Simulation summary

According to r²SCAN+rVV10, Ca2AgSb in Fm-3m has a ΔEf of -0.8 eV/atom.